1. tetragonal Mn2Ni9Bi (No. 123): r²SCAN Bader partial charge averaged over Mn sites 0.69 e, Bader partial charge averaged over Ni sites -0.18 e, Bader partial charge averaged over Bi sites 0.27 e
2. orthorhombic Ac3As2Se (No. 71): r²SCAN+rVV10 Bader partial charge averaged over Ac sites 1.79 e, Bader partial charge averaged over As sites -1.92 e, Bader partial charge averaged over Se sites -1.51 e
3. orthorhombic GdCoGe (No. 62): r²SCAN Bader partial charge averaged over Gd sites 1.43 e, Bader partial charge averaged over Co sites -0.42 e, Bader partial charge averaged over Ge sites -1.01 e
4. tetragonal ordered Hf3In0.25Al0.75 (No. 123): r²SCAN Bader partial charge averaged over Hf sites 0.34 e, Bader partial charge averaged over In sites -1.29 e, Bader partial charge averaged over Al sites -0.93 e
5. hexagonal Y5Te3 (No. 193): r²SCAN+rVV10 Bader partial charge averaged over Y sites 1.12 e, Bader partial charge averaged over Te sites -1.86 e
6. monoclinic C14H15N3 (No. 9): r²SCAN+rVV10 Bader partial charge averaged over C sites 0.17 e, Bader partial charge averaged over H sites 0.10 e, Bader partial charge averaged over N sites -1.33 e
7. monoclinic Ba3PtAu (No. 12): r²SCAN Bader partial charge averaged over Ba sites 1.10 e, Bader partial charge averaged over Pt sites -1.79 e, Bader partial charge averaged over Au sites -1.51 e
8. Cs3Ge9(NH3)2 (P21/c): r²SCAN Bader partial charge averaged over Cs sites 0.81 e, Bader partial charge averaged over Ge sites -0.25 e, Bader partial charge averaged over N sites -1.20 e, Bader partial charge averaged over H sites 0.37 e
9. hexagonal ZrAu2 (No. 191): r²SCAN Bader partial charge averaged over Zr sites 1.53 e, Bader partial charge averaged over Au sites -0.76 e
10. tetragonal Ba2CaGa2O6 (No. 139): r²SCAN Bader partial charge averaged over Ba sites 1.53 e, Bader partial charge averaged over Ca sites 1.60 e, Bader partial charge averaged over Ga sites 1.88 e, Bader partial charge averaged over O sites -1.41 e
11. CaTa2Ir2 (I4/mmm): r²SCAN Bader partial charge averaged over Ca sites 1.42 e, Bader partial charge averaged over Ta sites 1.27 e, Bader partial charge averaged over Ir sites -1.98 e
12. hexagonal Cr3Fe3GeAs2 (No. 189): r²SCAN Bader partial charge averaged over Cr sites 0.87 e, Bader partial charge averaged over Fe sites 0.13 e, Bader partial charge averaged over Ge sites -0.74 e, Bader partial charge averaged over As sites -1.14 e
13. tetragonal Fe3VSe4 (No. 81): r²SCAN Bader partial charge averaged over Fe sites 0.75 e, Bader partial charge averaged over V sites 1.17 e, Bader partial charge averaged over Se sites -0.85 e
14. orthorhombic Ti2Co (No. 63): r²SCAN Bader partial charge averaged over Ti sites 0.79 e, Bader partial charge averaged over Co sites -1.57 e
15. tetragonal Mn2NiIr9 (No. 123): r²SCAN Bader partial charge averaged over Mn sites 1.02 e, Bader partial charge averaged over Ni sites 0.43 e, Bader partial charge averaged over Ir sites -0.27 e
16. hexagonal FeGe (P6/mmm): r²SCAN Bader partial charge averaged over Fe sites 0.16 e, Bader partial charge averaged over Ge sites -0.16 e
17. orthorhombic Dy2SiO4Se (No. 57): r²SCAN Bader partial charge averaged over Dy sites 2.17 e, Bader partial charge averaged over Si sites 3.30 e, Bader partial charge averaged over O sites -1.59 e, Bader partial charge averaged over Se sites -1.27 e
18. tetragonal Ni7ZnSb2As2 (No. 139): r²SCAN Bader partial charge averaged over Ni sites -0.08 e, Bader partial charge averaged over Zn sites 0.29 e, Bader partial charge averaged over Sb sites 0.26 e, Bader partial charge averaged over As sites -0.13 e
19. Hg2ReO5 (P-1): r²SCAN+rVV10 Bader partial charge averaged over Hg sites 0.89 e, Bader partial charge averaged over Re sites 2.92 e, Bader partial charge averaged over O sites -0.94 e
20. Y2NiRu (Fm-3m): r²SCAN Bader partial charge averaged over Y sites 1.51 e, Bader partial charge averaged over Ni sites -1.15 e, Bader partial charge averaged over Ru sites -1.87 e
21. hexagonal Sc3Ru3Ge2B (No. 189): r²SCAN Bader partial charge averaged over Sc sites 1.56 e, Bader partial charge averaged over Ru sites -0.68 e, Bader partial charge averaged over Ge sites -1.08 e, Bader partial charge averaged over B sites -0.49 e
22. C7H8O2S2 (P21/c): r²SCAN+rVV10 Bader partial charge averaged over C sites -0.04 e, Bader partial charge averaged over H sites 0.08 e, Bader partial charge averaged over O sites -1.35 e, Bader partial charge averaged over S sites 1.19 e
23. hexagonal Mo2FeCo3 (No. 194): r²SCAN Bader partial charge averaged over Mo sites 0.43 e, Bader partial charge averaged over Fe sites 0.03 e, Bader partial charge averaged over Co sites -0.30 e
24. orthorhombic La3ZnSi2 (No. 62): r²SCAN Bader partial charge averaged over La sites 1.24 e, Bader partial charge averaged over Zn sites -0.54 e, Bader partial charge averaged over Si sites -1.59 e